Computed values

## clean Cu$_2$O(111), surface Cu atom (bonded to 2 H and O, and to Si of the adsorbate; 0.3 Å below the adsorbate-free surface's top heavy atom) beside reacted SiH3(NiPr2) (split into C6H16NSi (on Cu and O) and H (on Cu)), adsorbed at a surface density of 0.81 × 10¹⁴ per cm²
r²SCAN ΔSCF on r²SCAN+rVV10 geometries results
remark: its lab check passed, but had no case like this; another termination may be more stable; the surface is metastable, as it has a lower form; includes a rearrangement of the slab; other products may be lower; less sure for a transition metal in a compound
core-level Cu 2p3/2 binding-energy shift (relative to the substrate's own line): 0.69 eV
initial-state part of the Cu 2p3/2 shift (relative to the substrate's own line): 0.12 eV
final-state (screening) part of the Cu 2p3/2 shift (relative to the substrate's own line): 0.57 eV